Computed values

monoclinic hafnium oxide [P21/c, #14], Lu–Mg defect pair (Lu_Hf–Mg_Hf); HSE06 (remark: the host may rearrange around Lu_Hf–Mg_Hf(+1)); magnetic moment (q = +1) 2 Bohr magnetons